Computed values

crystal & space group & system & theory & remark & result & expt. \\
\hline
inverse spinel NiFe2O4 & Imma & u: 5.0, double counting: following, bands: pbesol, kelvin: 600, wavelength: 633 & PBEsol+DMFT at 600 K with U = 5 eV and no U on the anions & - & energy gap of the paramagnetic phase in the DMFT optical-response calculation 1.6 eV; R(633 nm) from DMFT 17 %; DMFT absorption coefficient at 633 nm 2.3 per μm; DMFT absorption onset (α = 5 μm⁻¹) in the insulating state 2.2 eV; DMFT solar absorptance of an insulating film 200 nm thick 35 % & - \\
Fe2CoGa & F-43m & double counting: fixed, bands: r2scan, kelvin: 600, wavelength: 5000 & r2SCAN+DMFT at 600 K with a fixed double counting & - & energy gap of the paramagnetic phase in the DMFT optical-response calculation 0.0 eV; R(5000 nm) from DMFT 78 %; DMFT absorption coefficient at 5000 nm 20.0 per μm; ∫σ_DMFT(ω)dω/∫σ_band(ω)dω for ħω below 0.5 eV 80 %; solar absorptance α_s of a planar surface (DMFT) 38.4 %; DMFT-calculated visible light transmission (VLT) through a 10 nm metal layer 24 % & - \\
rock-salt TiN & Fm-3m & double counting: following, bands: r2scan, kelvin: 600, wavelength: 5000 & r2SCAN+DMFT at 600 K with no U on the anions & - & energy gap of the paramagnetic phase in the DMFT optical-response calculation 0.0 eV; R(5000 nm) from DMFT 97 %; DMFT absorption coefficient at 5000 nm 72.2 per μm; ∫σ_DMFT(ω)dω/∫σ_band(ω)dω for ħω below 0.5 eV 89 %; solar absorptance α_s of a planar surface (DMFT) 25.1 %; DMFT-calculated visible light transmission (VLT) through a 10 nm metal layer 71 % & TiN (rock-salt (B1), Fm-3m): band gap 0 eV (a metal, no gap) \\
hexagonal Sc2AlTi2N3 & P6_3/mmc & double counting: following, bands: r2scan, kelvin: 600, wavelength: 633 & r2SCAN+DMFT at 600 K with no U on the anions & - & energy gap of the paramagnetic phase in the DMFT optical-response calculation 0.0 eV; R(633 nm) from DMFT 48 %; DMFT absorption coefficient at 633 nm 51.0 per μm; ∫σ_DMFT(ω)dω/∫σ_band(ω)dω for ħω below 0.5 eV 98 %; fraction of incident solar energy absorbed by the flat metal surface in DMFT 51 %; light transmittance τ_v (10 nm film, DMFT) 30.4 % & - \\
tetragonal YMn4Ga4Al4 & I4/mmm & double counting: fixed, kelvin: 600, wavelength: 633 & r2SCAN+DMFT at 600 K with a fixed double counting & - & energy gap of the paramagnetic phase in the DMFT optical-response calculation 0.0 eV; R(633 nm) from DMFT 51 %; DMFT absorption coefficient at 633 nm 56.4 per μm; ∫σ_DMFT(ω)dω/∫σ_band(ω)dω for ħω below 0.5 eV 84 %; fraction of incident solar energy absorbed by the flat metal surface in DMFT 45 %; DMFT-calculated visible light transmission (VLT) through a 10 nm metal layer 22 % & - \\
monoclinic La2FeGaO6 & P2_1/c & u: 4.4, double counting: following, bands: pbesol, kelvin: 600, wavelength: 633 & PBEsol+DMFT at 600 K with U = 4.4 eV and no U on the anions & - & energy gap of the paramagnetic phase in the DMFT optical-response calculation 2.3 eV; R(633 nm) from DMFT 16 %; DMFT absorption coefficient at 633 nm 0.0 per μm; DMFT absorption onset (α = 5 μm⁻¹) in the insulating state 3.4 eV; DMFT solar absorptance of an insulating film 200 nm thick 9 % & - \\
C40 VSi2 & - & double counting: fixed, kelvin: 600, wavelength: 633 & r2SCAN+DMFT at 600 K with a fixed double counting & - & energy gap of the paramagnetic phase in the DMFT optical-response calculation 0.0 eV; R(633 nm) from DMFT 50 %; DMFT absorption coefficient at 633 nm 50.9 per μm; ∫σ_DMFT(ω)dω/∫σ_band(ω)dω for ħω below 0.5 eV 96 %; fraction of incident solar energy absorbed by the flat metal surface in DMFT 51 %; DMFT-calculated visible light transmission (VLT) through a 10 nm metal layer 23 % & VSi2 (P6222): band gap 0 eV (a metal, no gap) \\
hexagonal Zr2Fe3Si & P6_3/mmc & j: 1.1, double counting: fixed, bands: r2scan, kelvin: 600, wavelength: 5000 & r2SCAN+DMFT at 600 K with J = 1.1 eV and a fixed double counting & - & energy gap of the paramagnetic phase in the DMFT optical-response calculation 0.0 eV; R(5000 nm) from DMFT 83 %; DMFT absorption coefficient at 5000 nm 26.8 per μm; ∫σ_DMFT(ω)dω/∫σ_band(ω)dω for ħω below 0.5 eV 82 %; fraction of incident solar energy absorbed by the flat metal surface in DMFT 36.5 %; DMFT-calculated visible light transmission (VLT) through a 10 nm metal layer 17 % & - \\
ζ-Ti4N3 & - & double counting: following, bands: r2scan, kelvin: 600, wavelength: 5000 & r2SCAN+DMFT at 600 K with no U on the anions & - & energy gap of the paramagnetic phase in the DMFT optical-response calculation 0.0 eV; R(5000 nm) from DMFT 87 %; DMFT absorption coefficient at 5000 nm 29.6 per μm; ∫σ_DMFT(ω)dω/∫σ_band(ω)dω for ħω below 0.5 eV 99 %; solar absorptance α_s of a planar surface (DMFT) 39.5 %; DMFT-calculated visible light transmission (VLT) through a 10 nm metal layer 34 % & - \\
cubic ordered Mg0.5Zn0.5Co2 & F-43m & double counting: fixed, bands: r2scan, kelvin: 600, wavelength: 5000 & r2SCAN+DMFT at 600 K with a fixed double counting & - & energy gap of the paramagnetic phase in the DMFT optical-response calculation 0.0 eV; R(5000 nm) from DMFT 87 %; DMFT absorption coefficient at 5000 nm 35.2 per μm; ∫σ_DMFT(ω)dω/∫σ_band(ω)dω for ħω below 0.5 eV 102 %; solar absorptance α_s of a planar surface (DMFT) 34.9 %; DMFT-calculated visible light transmission (VLT) through a 10 nm metal layer 24 % & - \\
rhombohedral NdThCo4 & R3m & double counting: fixed, bands: r2scan, kelvin: 600, wavelength: 5000 & r2SCAN+DMFT at 600 K with a fixed double counting & 4f levels left out & energy gap of the paramagnetic phase in the DMFT optical-response calculation 0.0 eV; R(5000 nm) from DMFT 82 %; DMFT absorption coefficient at 5000 nm 24.6 per μm; ∫σ_DMFT(ω)dω/∫σ_band(ω)dω for ħω below 0.5 eV 104 %; solar absorptance α_s of a planar surface (DMFT) 36.1 %; DMFT-calculated visible light transmission (VLT) through a 10 nm metal layer 15 % & - \\